Task: estimate the r2SCAN+rVV10 result for Ca2 Cl5 Cs3 I2 [I4/mmm].
Answer: volume 35.9 Å³ per atom

Q: What does r²SCAN give for Fe3 Hf1 Zn9 [C2/m]?
A: The volume is 14.1 Å³ per atom.